First-principles data

binary-encounter-Bethe (BEB) theory on G0W0 levels//ωB97X-D3(BJ) run on gaseous AlH(OSiMe3), name: hydrido(trimethylsiloxo)aluminium (remark: not checked against measurements) finished: k_iz (Maxwellian, T_e = 2 eV) = 6.3e-16 m³/s, k_iz (Maxwellian, T_e = 3 eV) = 4.4e-15 m³/s, k_iz (Maxwellian, T_e = 5 eV) = 2.7e-14 m³/s, k_iz (Maxwellian, T_e = 10 eV) = 1.3e-13 m³/s
rev-vdW-DF2//r2SCAN+rVV10 run on (10-10) surface of GaN with one NH2 bonded to each outermost gallium atom and one H to each outermost nitrogen atom, etch step *Ga + *NH2 + HF(g) + H2O(g) → *Ga-F + H2O(g) + NH3(g) (HF turning NH2 into NH3, with H2O as the proton's relay), in-plane cell area of 0.99 nm² (remark: not checked against measurements; a better way to the gas may need less) finished: total desorption energy of the two gaseous products = 0.43 eV
rev-vdW-DF2//r2SCAN+rVV10 run on atomic N adsorbed on α-quartz SiO2(0001) with 9.7 F per nm², coverage 0.70 per nm², reacted: NO (with O from the surface, on Si) (remark: not checked against measurements; other products may be lower) finished: adsorption energy of the reacted state relative to the gas-phase molecule (negative if exothermic) = -1.02 eV
r2SCAN run on monoclinic HfO2 [P21/c], vacancy of Hf next to a vacancy of O, on the O site with 3 Hf neighbours at a mean 2.08 Å, net spin 1 μB at charge -1 and 0 μB at charge -2 (remark: one charge is never the lowest (negative U); such values missed their lab check) finished: energy of the effective phonon mode at charge -1, 1D configuration coordinate for the -1/-2 transition = 26 meV, structural relaxation energy of the q = -2 state from the atomic positions of the q = -1 state = 1.45 eV, electron–phonon coupling strength (Huang–Rhys factor) in charge state -2, from the geometry of charge state -1 = 42, energy of the effective phonon mode at charge -2, 1D configuration coordinate for the -1/-2 transition = 30 meV, free-to-bound emission linewidth at 0 K (electron capture in charge state -1) = 0.58 eV
HSE06 run on substitutional nitrogen (N_O) near the interface in an amorphous HfO2-on-InGa3Zn2O8 stack, both layers amorphous, 1.5 Å from interface 1 in a-InGa3Zn2O8, coordinated by 2 Ga and 1 Hf (remark: one site in one model; a metastable level; the glass itself may hold the carrier; a nearby site is lower; a lower state of another sort isn't counted; includes a wider rearrangement of the stack; not converged with the cell's size; an unsure charge correction; this method missed its lab check; includes rebonding) finished: Franck–Condon (vertical) transition level from charge +2 to +3, above E_v of a-InGa3Zn2O8 = 1.29 eV, lattice relaxation energy following the vertical +2 → +3 transition = 1.49 eV, total mass-weighted displacement, +3/+2 = 24.0 amu^½ Å
r2SCAN with semicore states run on amorphous ternary oxide containing gallium and zinc in a mole ratio of 1 to 5, O atom (bonded to 1 Ga and 3 Zn at 1.90 to 2.05 Å), quenched sample no. 5, free of defects (remark: such values missed their lab check; a learned potential made the glass) finished: nuclear quadrupole coupling constant C_Q of ¹⁷O = -1.66 MHz
LAK on r2SCAN geometries run on amorphous ternary oxide containing indium and gallium in a mole ratio of 3 to 1, O atom (bonded to 4 In; 3.18 Å from the defect) at an O vacancy (charge +2; the missing O was bonded to 2 In and 1 Ga; nearest metals Ga at 2.0 Å, In at 2.5 Å, In at 3.0 Å, In at 3.2 Å and Ga at 3.4 Å) (remark: such values missed their lab check; a learned potential made the glass; includes a lasting rearrangement of the glass) finished: nuclear quadrupole coupling constant C_Q of ¹⁷O = -4.85 MHz
RPBE//rev-vdW-DF2 run on MoO2I2 adsorbed on Mo(110) precovered with 10.7 NH per nm², 1.12 nm² cell (remark: the same calculation in rev-vdW-DF2 missed its lab check on clean surfaces; the layer rearranges into a higher form than its reference, and a lower one may exist; it may split as it lands) finished: coverage-induced change in adsorption energy from the clean surface (positive if weaker) = 3.30 eV